r²SCAN gives Pca2_1 Hf0.5Zr0.5O2:(La,Al) with 6.25% La and 6.25% Al on the cation sublattice and 3.12% charge-compensating V_O on the O sublattice (fully relaxed at zero stress, one Hf14Zr14La2Al2O62 special quasirandom structure, uniform switching path that exchanges the polar and spacer layers) (remark: the same calculation in r2SCAN+rVV10 missed its lab check; the polar phase is strongly distorted; includes an atom's hop to another site; real films switch at far lower fields) a forward intrinsic coercive field (maximum-slope estimate from the switching path) of 5.5 MV/cm and an intrinsic Ec from the steepest slope of the path (backward) of 5.5 MV/cm.
HSE06 on r2SCAN geometries gives an In atom (bonded to 6 O; 3.73 Å from the defect) at an O vacancy (charge 0; the missing O was bonded to 4 In; nearest metals In at 1.8 Å, In at 2.0 Å, In at 2.6 Å, In at 3.0 Å and In at 3.7 Å) in amorphous In2O3 (remark: such values missed their lab check, which had only other elements; a learned potential made the glass; it may ionize in a larger cell) a ¹¹⁵In quadrupole coupling C_Q (eQV_zz/h) of -183 MHz.
ωB97M-V/SMD//B3LYP-D4 with no outer waters gives the aqueous conversion of [Hf(C2H3O2)(OH)(H2O)4]²⁺ (pentagonal bipyramidal, singlet, ligand bound by 2 carboxyl O) to [Hf(C2H3O2)(OH)(H2O)5]²⁺ (pentagonal bipyramidal, singlet, ligand bound by 1 carboxyl O) (balanced by liquid water; ligand, in any protonation state: acetate) (remark: not checked against measurements) a ΔG°(25 °C) of 17.3 kJ/mol.
RPBE predicts that diffusion of the Al self-interstitial along the metastable form of the coincidence interface of Al3Sc(111) with N-terminated wurtzite AlN(000-1) (commensurate 4:13 interface supercell, rotated 13.9°, AlN strained 3.2%/3.2%) (remark: the same calculation in r2SCAN missed its lab check; an idealized interface; may depend on the cell's width; the clean interface may be only metastable) has a [10-1] migration barrier of 1.43 eV, a [-12-1] migration barrier of 1.43 eV, a lowest-direction migration energy relative to bulk of 1.38 eV and a migration barrier in the easiest direction minus the bulk's, plus the segregation energy of -1.34 eV.
r2SCAN+rVV10//rev-vdW-DF2 predicts that SiCl2CH3 adsorbed on Si-terminated HfSi(210) (axes b < c < a) (remark: the same calculation in rev-vdW-DF2 missed its lab check) has an energy of formation from CH4(g), SiH4(g), HCl(g) and H2(g) of -3.21 eV.
r²SCAN gives near-interface oxygen vacancy in a-SiO2/a-InGaZnO4 (in the amorphous InGaZnO4, 2.2 Å away from interface 1) (remark: one site in one model; one charge is only metastable; the glass itself may hold the carrier; a lower structure may be missing; the same calculation in HSE06 missed its lab check) an ε(+2/+1) − E_VBM, a-InGaZnO4 of 2.14 eV and an ε(+2/0) − E_VBM, a-InGaZnO4 of 1.57 eV.
r2SCAN + T-matrix and Boltzmann transport predicts that a nickel interstitial defect in boron nitride (F-43m, cubic) (neutral charge state) (remark: this method missed its lab check; rough, as a distortion around the defect is nearly unstable) has a defect density required to reduce the lattice thermal conductivity by 10% at room temperature of 1.7e+18 cm^-3 and a defect density required to reduce the lattice thermal conductivity by 50% at room temperature of 2.3e+19 cm^-3.
PBEsol ΔSCF on r2SCAN+rVV10 geometries predicts that a Cl atom (in ClSi; bonded to Si, and to Hf of the surface) of reacted SiCl2 (split into ClSi (on Hf and O) and Cl (on Hf)) on hydroxylated monoclinic HfO2(-111) surface (2.3 terminal OH/nm², 2.3 bridging OH/nm²) (surface concentration Γ = 0.76 nm⁻²) (remark: not checked against measurements; other products may be lower) has a Cl 2p3/2 binding energy shift relative to Cl bonded to Si in gas-phase SiCl2 of -1.89 eV.
LC-ωPBE-D3(BJ)/SMD//B3LYP-D4 gives Si-H scission by OH⁻ (aq., SiH2(GeH3)-H cluster for SiGe) (3 additional explicit water molecules, 1 M etchant, associative pathway, not the lowest path found) (remark: this method missed its lab check) an activation free energy at 25 °C (largest rise from the reactants or any earlier minimum) of 86.5 kJ/mol.
r2SCAN+rVV10 gives the tetragonal (P42/nmc) phase of ZrO2 doped with Al on 6.25% of cation sites, with 1.56% of the O sites vacant for charge compensation (epitaxial constraint: polar phase (001), biaxial strain -3%, orientation of lowest energy for this phase, 1 SQS, Zr30Al2O63) a unit-cell volume per cation site of 32.72 Å³ and an average in-plane stress (positive = tensile, negative = compressive) of -7.8 GPa.
LAK on r2SCAN geometries predicts that a Ga atom (neighbours O at 1.81, 1.81, 1.85 and 1.94 Å; nearest metal Ga at 2.99 Å; 1.97 Å from the defect) at an O vacancy (charge +2; the missing O was bonded to 2 In and 1 Ga; nearest metals Ga at 2.0 Å, Ga at 2.4 Å, In at 2.4 Å, In at 3.0 Å and Ga at 3.0 Å) in amorphous In-Ga-Zn oxide (In:Ga:Zn = 1:3:2) (remark: such values missed their lab check; a learned potential made the glass; includes a lasting rearrangement of the glass) has a quadrupole interaction constant C_Q of the ⁷¹Ga nucleus of 18.7 MHz and a ηQ of 0.33.
B3LYP-D4/C-PCM predicts that the reaction of Si(NH2)2F-N(SiH3)2 (SiN cluster model) with liquid water to break the Si-N bond (associative pathway in pure water, 3 extra explicit H2O) (remark: this method missed its lab check; probably overstates the barrier, as another protonated group would leave first; ωB97M-V's Si-N barriers are far below those from measured etch rates) has a free energy difference at 25 °C between the two points that fix the ωB97M-V barrier (upper minus lower) of 67.1 kJ/mol.
ωB97M-V//ωB97X-D3(BJ) gives the gas-phase dissociation In(CH2tBu)Cl2⁺ → In(CH2tBu)Cl⁺ + Cl (remark: not checked against measurements; the ion is at best metastable) a dissociation energy at 0 K of 1.37 eV.
B3LYP-D4/C-PCM gives the second intermediate in the aqueous cleavage of the Si-Si bond of Si(NH2)3-SiH3 (a cluster model of silicon-rich nitride) by HF (3 further explicit waters, etchant at 1 mol/L, associative path; at this point: adduct) a Si–Si distance to the leaving group of 2.361 Å, a silicon–oxygen distance in the new bond of 1.817 Å and an angle θ between the newly formed bond and the bond to the leaving group (LG) of 92 degrees.
binary-encounter-Bethe (BEB) theory on Hartree-Fock orbitals with an ωB97M-V threshold predicts that gaseous Si(nBu)F3 (name: butyltrifluorosilane) (remark: not checked against measurements) has an electron-impact total ionization cross section (TICS) at 100 eV of 14.6 Å², an electron-impact total ionization cross section (TICS) at 200 eV of 12.3 Å², an electron-impact total ionization cross section (TICS) at 500 eV of 7.61 Å² and an electron-impact total ionization cross section (TICS) at 1000 eV of 4.72 Å².
r2SCAN+rVV10 gives an Al atom (bonded to 4 O of the surface) of the adsorbed product of the step O-H* + (O)2AlCl* → (O)3Al* + HCl (earlier: AlCl3 monomer binds at O-H and loses Cl as HCl, then the grafted group loses Cl as HCl to another O-H) on amorphous SiO2 bearing 4.1 OH groups per square nanometer (surface concentration Γ = 0.69 nm⁻²) (remark: one small patch, and a learned potential made the glass; the surface is metastable, as it has a lower form; the product may have lower forms) a min. Al-O bond length (to surface) of 1.72 Å, a largest Al(adsorbate)–O(surface) bond distance of 2.11 Å and a vertical position with respect to the top non-H surface atom prior to adsorption of -1.1 Å.